OH-terminated 4H-SiC(0001) (one OH per surface Si atom), reaction O-H* + MoO2Cl2 → O-MoO2Cl* + HCl, lateral cell area: 0.98 nm²
functional: r²SCAN+rVV10
remark: this method missed its lab check on barriers; a higher saddle may lie on the way; a lower path may exist; on the hexagonally stacked one of this polytype's two terraces
surface reaction barrier starting from the adsorbed state: 0.69 eV
E_TS − E(separated reactants): 0.25 eV

mono-H-terminated Si(111), one H per top-layer Si, etch step I(g) → I (on the site's own Ge), with the surface's Ge-I parted (the first reaction of I• near the Ge-Si back bond of (*Si)GeI3), lateral cell area of 1.15 nm²
functional: RPBE//r²SCAN+rVV10
remark: r2SCAN+rVV10 missed its lab check on barriers; a barrierless path may exist; another bond may react more easily; semilocal DFT tends to lower or remove radicals' barriers
E(TS) − E(adsorbed state): 0.80 eV
reverse reaction barrier: 0.78 eV

hydroxylated monoclinic HfO2(-111), with 2.3 terminal OH and 2.3 bridging OH per nm², reaction OH* + aniline → NHPh* + H2O (surface group's replacement), 1.31 nm² cell
functional: HSE06-D3(BJ)//r²SCAN+rVV10
remark: not checked against measurements; a higher saddle may lie on the way; the barrier may be largely the molecule's release from another site
barrier height referenced to the adsorbed state: 1.07 eV
saddle-point energy relative to the separated reactants: -0.60 eV
E_a,rev (from adsorbed products): 0.47 eV
overall barrier height, largest energy difference between any state and a later, higher one, counting desorption: 1.69 eV

clean Ge(001)-2×1, reaction C2H2(g) → C2H2* (addition to dangling bonds; one C atom bonds to each site) at neighbouring atoms of two dimers in one row (bare Ge and bare Ge), 2.56 nm² cell
functional: r²SCAN+rVV10
remark: this method missed its lab check on barriers
barrier height referenced to the adsorbed state: 0.79 eV
saddle-point energy relative to the separated reactants: 0.26 eV
E_a,rev: 0.52 eV

otherwise hydrogen-covered GaN(0001) surface, reaction C2H5* → H* + C2H4(g) (β-hydride elimination; the group's β H atom goes to a surface Ga atom that is two bonds from its site) at two neighbouring top atoms (Ga-C2H5 and Ga-H), H adatoms at 0.75 per surface atom, 1.05 nm² cell
functional: r²SCAN+rVV10
remark: not checked against measurements
activation energy: 1.03 eV
E_a,rev (from adsorbed products): 0.11 eV
overall barrier height, largest energy difference between any state and a later, higher one, counting desorption: 1.75 eV

hydroxylated monoclinic ZrO2 (-111) surface with a bridging OH density of 4.5 nm⁻², reaction O-H* + HfCp(OMe)3 → O-Hf(C5H5)(OMe)2* + MeOH (HfCp(OMe)3 = (cyclopentadienyl)trimethoxohafnium), lateral cell area: 1.33 nm²
functional: HSE06-D3(BJ)//r²SCAN+rVV10
remark: r2SCAN+rVV10 missed its lab check on barriers; a lower path may exist; includes a rearrangement of the surface
surface reaction barrier starting from the adsorbed state: 1.10 eV

β-Si3N4(0001) terminated with 6.0 Cl/nm² and 6.0 NH/nm², reaction Cl* + aniline → NHPh* + HCl, lateral cell area: 1.50 nm²
functional: HSE06-D3(BJ)//r²SCAN+rVV10
remark: r2SCAN+rVV10 missed its lab check on barriers
surface reaction barrier starting from the adsorbed state: 1.78 eV
E_TS − E(separated reactants): 1.31 eV

clean molybdenum (110) surface, reaction [C6H5N]H* + MoCl5 → [C6H5N]MoCl4* + HCl at a full inhibitor layer of aniline (bound by aniline → C6H6N* + ½ H2; 2.6 per nm²), lateral cell area: 1.54 nm²
functional: optB88-vdW//r²SCAN+rVV10
remark: not checked against measurements; the adsorbed precursor is ionized, so this holds only at about one per cell
surface reaction barrier starting from the adsorbed state: 1.49 eV

Si0.25Ge0.75(001)-(2×1), H-covered, reaction H* + H* → H2(g) (recombinative desorption) at neighbouring atoms of two dimers in one row (Si-H and Si-H), 2.51 nm² slab cell
functional: rev-vdW-DF2//r²SCAN+rVV10
remark: r2SCAN+rVV10 missed its lab check on barriers; one random arrangement of the alloy
activation energy: 2.09 eV
E_a,rev (from adsorbed products): -0.06 eV
overall barrier height, largest energy difference between any state and a later, higher one, counting desorption: 2.22 eV

amorphous AlF3 (a-AlF3), ligand transfer F* + Al(CH3)3 → CH3* + AlF(CH3)2, which hands CH3 to a top Al atom (originally bonded to 5 F), lateral cell area of 1.39 nm²
functional: ωB97M-V//r²SCAN+rVV10
remark: r2SCAN+rVV10 missed its lab check on barriers; a higher saddle may lie on the way; one site of one small amorphous model
E(TS) − E(adsorbed state): 0.09 eV
transition-state energy vs. reactants at infinite separation: -0.68 eV
reverse activation barrier relative to the adsorbed products: 0.83 eV
maximum energy climb along the path through desorption, from any state to a later one: 1.25 eV

hydroxylated α-cristobalite SiO2(101) with 4.9 single silanols per nm², reaction O-H* + Sb(OEt)3 → O-Sb(OEt)2* + EtOH (first ligand exchange), 1.63 nm² slab cell
functional: rev-vdW-DF2//r²SCAN+rVV10
remark: r2SCAN+rVV10 missed its lab check on barriers; a lower path may exist
barrier height referenced to the adsorbed state: 0.52 eV
saddle-point energy relative to the separated reactants: -0.66 eV
E_a,rev (from adsorbed products): 0.79 eV
overall barrier height, largest energy difference between any state and a later, higher one, counting desorption: 0.79 eV

bare WC(0001), ending in W, etch step CH3F(g) → CH2 (on 3 W) + F (on 1 W) + H (on 3 W) (CH3F breaking its C-F bond), lateral cell area of 0.88 nm²
functional: rev-vdW-DF2//r²SCAN+rVV10
remark: not checked against measurements; the saddle may be that of another motion
E(TS) − E(adsorbed state): 0.79 eV
transition-state energy vs. reactants at infinite separation: 0.44 eV
reverse reaction barrier: 3.07 eV
overall barrier height, max(E_j − E_i) for state j after state i: 0.79 eV

clean copper (111) surface, reaction Hhfac → C5HF6O2* + H* (by C-H scission; Hhfac = hexafluoroacetylacetone (enol)), lateral cell area: 0.88 nm²
functional: rev-vdW-DF2//r²SCAN+rVV10
remark: r2SCAN+rVV10 missed its lab check on barriers
surface reaction barrier starting from the adsorbed state: 1.31 eV
E_TS − E(separated reactants): 1.18 eV

pristine TiN(100), reaction Zr(NMe2)4 → Zr(NMe2)3* + NMe2* (Zr(NMe2)4 = tetrakis(dimethylamido)zirconium), lateral cell area: 1.16 nm²
functional: optB88-vdW//r²SCAN+rVV10
remark: r2SCAN+rVV10 missed its lab check on barriers; crowded by its periodic images
surface reaction barrier starting from the adsorbed state: 1.16 eV
E_TS − E(separated reactants): -1.80 eV

H-covered Si0.75Ge0.25(001)-2×1, strained to the lattice of Si (−1.0%), reaction Ge2H6(g) + H* → GeH3* + GeH4(g) (exchange with a surface group; the molecule's Ge atom gives one of its own H atoms to the leaving group, and takes the surface's) at a surface Si atom, 2.36 nm² cell
functional: RPBE//r²SCAN+rVV10
remark: not checked against measurements; one random arrangement of the alloy; the saddle covers only part of the step
barrier height referenced to the adsorbed state: 1.18 eV
saddle-point energy relative to the separated reactants: 1.56 eV
E_a,rev (from adsorbed products): 1.41 eV
overall barrier height, largest energy difference between any state and a later, higher one, counting desorption: 1.56 eV

Si0.5Ge0.5(100)-(2×1), with one Cl on each dimer atom, etch step (*Si)2GeCl2 → the surface without it + GeCl2(g) (GeCl2 leaving; once the site has reacted with 1 Cl2), at a site where one Ge atom starts bonded to Cl at 2.14, Cl at 2.24, Si at 2.37, Si at 2.46 Å, 1.22 nm² cell
functional: RPBE//r²SCAN+rVV10
remark: r2SCAN+rVV10 missed its lab check on barriers; a lower path may exist; includes the strain of a crowded layer; one random arrangement of the alloy
activation energy: 0.94 eV
reverse activation barrier relative to the adsorbed products: 1.55 eV

clean ruthenium (0001) surface, reaction TiCl4 → TiCl3* + Cl*, lateral cell area: 1.01 nm²
functional: optB88-vdW//r²SCAN+rVV10
remark: r2SCAN+rVV10 missed its lab check on barriers; a higher saddle may lie on the way; other bonds change too
surface reaction barrier starting from the adsorbed state: 0.22 eV
E_TS − E(separated reactants): -2.67 eV

(0001)-oriented α-Al2O3 with a hydroxylated surface, 15.3 bridge-bonded OH per nm², reaction O-H* + Mo(NtBu)2(NMe2)2 → O-Mo(NtBu)2(NMe2)* + HNMe2 (first ligand exchange), 1.37 nm² slab cell
functional: ωB97M-V//r²SCAN+rVV10
remark: r2SCAN+rVV10 missed its lab check on barriers
barrier height referenced to the adsorbed state: 0.92 eV
saddle-point energy relative to the separated reactants: -0.19 eV

amorphous InGaZnO4 surface with an OH density of 6.9 nm⁻², reaction O-H* + Ta(NtBu)(NEt2)3 → O-Ta(NtBu)(NEt2)2* + HNEt2 (first ligand exchange), 1.16 nm² slab cell
functional: HSE06-D3(BJ)//r²SCAN+rVV10
remark: r2SCAN+rVV10 missed its lab check on barriers; crowded by its periodic images; one patch of a glass that a learned potential made
barrier height referenced to the adsorbed state: 0.31 eV
saddle-point energy relative to the separated reactants: -1.38 eV
E_a,rev (from adsorbed products): 0.20 eV

clean Y2O3(111) surface of the bixbyite phase, ligand transfer O* + SOCl2 → O-SOCl* + Cl*, which hands Cl to a top Y atom (originally bonded to 5 O), lateral cell area of 1.94 nm²
functional: HSE06-D3(BJ)//r²SCAN+rVV10
remark: not checked against measurements; a lower path may exist
E(TS) − E(adsorbed state): 0.54 eV
transition-state energy vs. reactants at infinite separation: -0.92 eV
reverse reaction barrier: 1.32 eV

amorphous TiO2 surface with an OH density of 4.1 nm⁻², reaction C2H5O* → C2H4 + O* + H* at a full inhibitor layer of ethanol (bound by EtOH + OH* → C2H5O* + H2O; 4.1 per nm²), lateral cell area: 1.46 nm²
functional: rev-vdW-DF2//r²SCAN+rVV10
remark: r2SCAN+rVV10 missed its lab check on layers' densities and losses; one patch of a glass that a learned potential made
activation barrier: 1.57 eV
ΔE_r (products adsorbed on the surface): 0.32 eV
ΔE_rxn to the separated products: 0.70 eV
desorption energy of the gaseous by-product: 0.38 eV

amorphous Ta2O5 surface with an OH density of 4.7 nm⁻², reaction O-H* + Ru(EtCp)2 → O-Ru(EtCp)* + EtCpH (Ru(EtCp)2 = bis(ethylcyclopentadienyl)ruthenium), lateral cell area: 1.27 nm²
functional: optB88-vdW//r²SCAN+rVV10
remark: r2SCAN+rVV10 missed its lab check on barriers; one patch of a glass that a learned potential made; the slab has a lower form
surface reaction barrier starting from the adsorbed state: 1.39 eV
E_TS − E(separated reactants): -0.16 eV

clean Si(001)-2×1, strained by +1.5% in its plane, reaction As (second layer) + Si (top layer) → As (top layer) + Si (second layer) (direct exchange between the top two layers; the two bonded atoms swap places directly, with no adatom or vacancy to help), 2.44 nm² cell
functional: RPBE//r²SCAN+rVV10
remark: not checked against measurements; a bare dimer is flat rather than buckled in some state; its electronic state is in doubt; on this stretched face a flat dimer may be lower
activation energy: 1.17 eV
E_a,rev: 1.84 eV

Cu2O(100) with 5.6 bridging OH per 100 Å² (model for the native oxide on copper), reaction HfI4 → HfI3* + I* (with one of the surface's OH pulled off it and onto the Hf in the product's settled form), lateral cell area: 1.43 nm²
functional: optB88-vdW//r²SCAN+rVV10
remark: r2SCAN+rVV10 missed its lab check on barriers; a lower path may exist; includes a rearrangement of the surface; the saddle covers only part of the step
surface reaction barrier starting from the adsorbed state: 0.45 eV

clean Si(001)-2x1, one Ga in the nearest non-bonded like site of the top layer, reaction GeH4(g) → GeH3* + H* (dissociative adsorption) at the two atoms of one dimer (bare Si and bare Si), 2.36 nm² slab cell
functional: HSE06-D3(BJ)//r²SCAN+rVV10
remark: r2SCAN+rVV10 missed its lab check on barriers
barrier height referenced to the adsorbed state: 0.41 eV
saddle-point energy relative to the separated reactants: -0.14 eV
E_a,rev: 2.35 eV
overall kinetic barrier (largest cumulative energy climb between any state and a later one): 0.41 eV